Simulation summary

Within optB88-vdW, AlB7N6As2 in Pm is found to have an atomic volume of 12.7 Å³/atom.